Computed values

At the PET-OMat-S (machine-learned potential) level, the (11-20) surface plane of rhombohedral Ni2Ru5 in R-3m, rhombohedral (5.3-Å-thick slab) shows a surface energy of 2.52 J/m².
According to r2SCAN, the (010) surface of Cd2OS in Cm (9.7 Å film) has a surface energy of 0.56 J/m².
According to PBEsol, the (1 1 0) surface plane of tetragonal ordered Zr0.8Ti0.2In in P4/mmm, tetragonal (4.4-Å-thick slab) has a surface energy of 1.46 J/m².
At the HSEsol level, the (100) surface of MgTe in P42/mnm (11.6 Å film) (remark: doubtful: it includes the strain energy of another functional's geometry) shows a surface energy of 0.22 J/m².
According to TM, the (10-11) surface plane of rhombohedral Pd3S2 in R32, rhombohedral (13.1-Å-thick slab) (remark: doubtful: it includes the strain energy of another functional's geometry) has a surface energy of 0.72 J/m².
At the PBEsol level, the (10-10) surface of BaTiBi3 in P63/mmc (19.5 Å film) shows a surface energy of 0.33 J/m².
According to EAM (force field), the (1 1 0) surface plane of tetragonal AlAgCoTi in P4mm, tetragonal (16.1-Å-thick slab) has a surface energy of 1.30 J/m².
At the r2SCAN level, the (100) surface of ScIn3AlN5 in Imm2 (3.4 Å film) shows a surface energy of 1.13 J/m².
According to LDA, the (0 0 1) surface plane of tetragonal Sn6Ir4Zr in I-42m, tetragonal (9.6-Å-thick slab) (remark: doubtful: it includes the strain energy of another functional's geometry) has a surface energy of 1.35 J/m².
According to r2SCAN, the (0 1 0) surface plane of orthorhombic Mo8W3Nb in Cmmm, orthorhombic (9.4-Å-thick slab) has a surface energy of 3.64 J/m².
According to PET-OMAD-S (machine-learned potential), the (100) surface of Au6AgIn2 in P42/mnm (8.9 Å film) has a surface energy of 1.01 J/m².
At the HSE06 level, the (1 1 0) surface plane of orthorhombic MoV3 in Cmcm, orthorhombic (14.6-Å-thick slab) (remark: doubtful: it includes the strain energy of another functional's geometry) shows a surface energy of 2.96 J/m².